CrNbO4 (space group I-4m2) by r2SCAN → maximum local spin moment 2.859 Bohr magnetons